Within MACE-MPA-0+D3(BJ) (machine-learned potential), the neutral V_Ga defect (next to 2 As and 2 P) in ordered Ga0.6Al0.4P0.8As0.2 (Imm2) (30 atoms per supercell, pure elements as reference) is found to have a formation energy of 2.78 eV. Within LDA, the neutral V_Ca defect in CaF2 (calcium difluoride) (Fm-3m) (supercell of 24 atoms, under fluorine-rich conditions) is found to have a formation energy of 2.17 eV. A neutral B vacancy in Sc2BC2 (I4/mmm) (under -0.75% of biaxial strain in the (001) plane, 25-atom cell, from the pure elements) was studied in PBEsol, where its formation energy equals 3.86 eV. Within PET-OMat-S (machine-learned potential), a neutral Mo vacancy in YNbMo4 (F-43m) (24-atom cell, from the pure elements) is found to have a formation energy of 2.56 eV. Within rev-vdW-DF2, a neutral N vacancy (site 3 of 3) in YSc5N6 (P-3m1) (36-atom cell, from the pure elements) (remark: doubtful: it includes the strain energy of another functional's geometry) is found to have a formation energy of 3.49 eV. Within PBE, the neutral N_i defect in LiMg2Ga (Fm-3m) (32 atoms per supercell, pure elements as reference) (remark: doubtful: it includes the strain energy of another functional's geometry) is found to have a formation energy of -0.33 eV. A neutral Ga interstitial in GaAlP2 (P-4m2) (32-atom cell, from the pure elements) was studied in MACE-MPA-0 (machine-learned potential), where its formation energy equals 2.69 eV. A neutral O vacancy (site 1 of 2) in ScGaAl2O6 (R3) (40-atom cell, from the pure elements) was studied in r2SCAN, where its formation energy equals 6.87 eV. Within PBEsol, the neutral Sc_In defect in Sc2Ni2In (P4/mbm) (30 atoms per supercell, pure elements as reference) is found to have a formation energy of 0.59 eV. Within r2SCAN, the neutral V_Ru defect in TiRuO4 (P-42_1m) (24 atoms per supercell, pure elements as reference) is found to have a formation energy of 4.98 eV. The neutral Zn_Mg defect in MgZn2O3 (Imm2) (+1% biaxial strain in the (100) plane (cubic {110}), 30-atom supercell, referenced to the pure elements) was studied in WC (remark: doubtful: it includes the strain energy of another functional's geometry), where its formation energy equals 2.41 eV. The neutral V_Sc defect in ordered Sc0.5Al0.5N (Pmmm) (+1.6% biaxial strain in the (100) plane (cubic {110}), 64-atom supercell, referenced to the pure elements) was studied in PBEsol, where its formation energy equals 9.17 eV. Within PET-OMAD-S (machine-learned potential), the neutral Ga_i defect in GaNb4Se8 (F-43m) (26 atoms per supercell, pure elements as reference) is found to have a formation energy of 1.22 eV. The neutral V_O defect (site 1 of 2) in YSi2TaO8 (I-4m2) (36 atoms per supercell, pure elements as reference) was studied in PBEsol, where its formation energy equals 5.33 eV. Within PBE, the neutral V_F defect (site 1 of 2) in CsHgF3 (P4/mmm) (referenced to the elemental phases, 30 atoms per supercell, biaxial ε∥ = +2% in (001)) is found to have a formation energy of 2.83 eV. Within MACE-MPA-0 (machine-learned potential), the neutral V_Cl defect in BaHfCCl (R3m) (28 atoms per supercell, pure elements as reference) is found to have a formation energy of 3.91 eV. A neutral Mo vacancy in WMo2Si6 (C222) (36-atom cell, from the pure elements) was studied in PET-OMat-S (machine-learned potential), where its formation energy equals 2.88 eV. Within r2SCAN, a neutral N-on-C antisite in TaNbCN (P3m1) (36-atom cell, from the pure elements) is found to have a formation energy of -2.15 eV. Within rev-vdW-DF2, the neutral V_Se defect in orthorhombic silicon(IV) selenide (+1.5% biaxial (100) strain, 36-atom supercell, Se-rich conditions) is found to have a formation energy of 2.08 eV. The neutral Se_Sn defect (next to 6 S) in TiSn3S7Se (Cm) (24 atoms per supercell, pure elements as reference) was studied in PBEsol, where its formation energy equals 1.76 eV. The neutral Se_S defect in Cd3SSe2 (P-3m1) (24 atoms per supercell, pure elements as reference) was studied in PET-MAD-S 1.6 (machine-learned potential), where its formation energy equals 0.18 eV. Within PW91, the neutral V_Ti defect in TiWN (P3m1) (27 atoms per supercell, pure elements as reference) (remark: doubtful: it includes the strain energy of another functional's geometry) is found to have a formation energy of 3.09 eV. The neutral V_O defect (3-fold site) in Hf3SnO8 (P-43m) (24 atoms per supercell, pure elements as reference) was studied in PBE (remark: doubtful), where its formation energy equals 4.39 eV. Within PET-OMat-S (machine-learned potential), the neutral C_i defect in 15R-carborundum (supercell of 40 atoms, under silicon-rich conditions) is found to have a formation energy of 6.36 eV.